DFT results

Within HSE06-D3//r2SCAN+rVV10, SiH(NMe2)3 adsorbed on dried amorphous SiO2, with strained, exposed Si and 1.4 free OH per nm² (coverage 0.69 per nm², intact) (remark: the same calculation in r2SCAN+rVV10 missed its lab check; one small patch, and a learned potential made the glass; the surface is metastable, as it has a lower form; at best metastable, as a reacted form is lower in r2SCAN+rVV10) is found to have an adsorption energy, defined as E(adsorbate/surface) − E(surface) − E(free adsorbate) of -1.75 eV.
Within HSE06-D3//r2SCAN+rVV10, H2O2 on the hydroxylated (-111) facet of monoclinic-phase HfO2 bearing both terminal (2.3 nm⁻²) and bridging (2.3 nm⁻²) OH (coverage 0.76 per nm², intact) (remark: not checked against measurements) is found to have an adsorption energy, defined as E(adsorbate/surface) − E(surface) − E(free adsorbate) of -1.45 eV.
Within ωB97M-V//r2SCAN+rVV10, ZrCl4 adsorbed on Si(100)-(2×1), with one H on each dimer atom (coverage 0.85 per nm², intact) (remark: not checked against measurements) is found to have an adsorption energy, defined as E(adsorbate/surface) − E(surface) − E(free adsorbate) of -0.59 eV.
HNMe2 adsorbed on bare bixbyite Y2O3(111) (coverage 0.52 per nm², intact) was studied in RPBE-D3//r2SCAN+rVV10, where its adsorption energy, defined as E(adsorbate/surface) − E(surface) − E(free adsorbate) equals -1.14 eV.
Within RPBE-D3//r2SCAN+rVV10, atomic Cl adsorbed on bare α-Al2O3(0001) (coverage 0.73 per nm²) (remark: not checked against measurements; the gap nearly closes, so it's sensitive to the cell and method) is found to have an adsorption energy, defined as E(adsorbate/surface) − E(surface) − E(free adsorbate) of -1.96 eV and an energy of adsorption from half an isolated Cl2 molecule of -0.66 eV.
the BH2OC(CF3)(CHC(CF3)(O)) adsorbate on Rh(211) was studied in RPBE//rev-vdW-DF2 (remark: the same calculation in rev-vdW-DF2 missed its lab check), where its energy of adsorption (negative = exothermic) equals -0.58 eV and its formation energy w.r.t. BH3(g), H2O(g), CH4(g), HF(g) and H2(g) equals 9.45 eV.
Within ωB97M-V//r2SCAN+rVV10, AlMe3 adsorbed on fluorinated hexagonal La2O3(0001), with 15.0 F per nm² (coverage 0.83 per nm², intact) (remark: not checked against measurements; one of several forms of this termination; counts from the monomer, though the vapour can be largely dimers; the surface is metastable, as it has a lower form) is found to have an adsorption energy, defined as E(adsorbate/surface) − E(surface) − E(free adsorbate) of -1.43 eV.
Within r2SCAN+rVV10, atomic H adsorbed on InP(100)-(2×2), ending in P dimers with one H each (coverage 0.72 per nm²) (remark: not checked against measurements; a self-trapped state could be lower; the gap nearly closes, so it's sensitive to the cell and method) is found to have an adsorption energy, defined as E(adsorbate/surface) − E(surface) − E(free adsorbate) of -1.62 eV and an energy of adsorption from half an isolated H2 molecule of 0.71 eV.
AlMe2Cl adsorbed on amorphous Si3N4 with 4.3 NH2 and 4.3 NH per nm² (coverage 0.86 per nm², intact) was studied in RPA@PBEsol//r2SCAN+rVV10 (remark: not checked against measurements; one small patch, and a learned potential made the glass; counts from the monomer, though the vapour can be largely dimers; the surface is metastable, as it has a lower form), where its adsorption energy, defined as E(adsorbate/surface) − E(surface) − E(free adsorbate) equals -1.78 eV.
Sn(NMe2)4 adsorbed on amorphous InGaZnO4 with 6.9 OH per nm² (coverage 0.86 per nm², intact) was studied in r2SCAN+rVV10 (remark: not checked against measurements; one small patch, and a learned potential made the glass; the surface is metastable, as it has a lower form; at best metastable, as a reacted form is lower in r2SCAN+rVV10), where its adsorption energy, defined as E(adsorbate/surface) − E(surface) − E(free adsorbate) equals -2.52 eV.
Within rev-vdW-DF2//r2SCAN+rVV10, AlCl3 on freestanding 1L-WSe2 (coverage 0.66 per nm², intact) (remark: not checked against measurements; counts from the monomer, though the vapour can be largely dimers) is found to have an adsorption energy, defined as E(adsorbate/surface) − E(surface) − E(free adsorbate) of -0.69 eV.
the B2H6/β-Ga2O3(010) adsorption system, bare surface (coverage 0.73 per nm², intact) was studied in r2SCAN+rVV10 (remark: not checked against measurements; the surface is metastable, as it has a lower form; at best metastable, as a reacted form is lower in r2SCAN+rVV10), where its adsorption energy, defined as E(adsorbate/surface) − E(surface) − E(free adsorbate) equals -0.76 eV.
Within RPBE//rev-vdW-DF2, TiF3 adsorbed on the Si-terminated C54-TiSi2(111) surface precovered with 8.8 Si atoms/nm² (1.36 nm² cell) (remark: the same calculation in rev-vdW-DF2 missed its lab check on clean surfaces) is found to have an energy of adsorption (negative = exothermic) of -1.02 eV and an E_ads − E_ads(clean surface), positive if weaker of 0.12 eV.
the Si-terminated TiSi(210) slab with SiH2I2 adsorbed (bulk axes b < c < a) was studied in RPBE//rev-vdW-DF2 (remark: the same calculation in rev-vdW-DF2 missed its lab check; some starts fell apart, so it may be short-lived), where its energy of adsorption (negative = exothermic) equals -0.77 eV and its formation energy taking HI(g), SiH4(g) and H2(g) as reference states equals -1.99 eV.
NH3 on the hydroxylated (111) surface of cubic bixbyite In2O3, 3.4 bridging OH nm⁻² (coverage 0.56 per nm², intact) was studied in RPA+rSE@PBEsol//r2SCAN+rVV10 (remark: not checked against measurements), where its adsorption energy, defined as E(adsorbate/surface) − E(surface) − E(free adsorbate) equals -1.04 eV.
H2O on bare tetragonal rutile TiO2(110) (coverage 0.87 per nm², intact) was studied in HSE06-D3//r2SCAN+rVV10 (remark: depends on the slab's thickness), where its adsorption energy, defined as E(adsorbate/surface) − E(surface) − E(free adsorbate) equals -1.06 eV.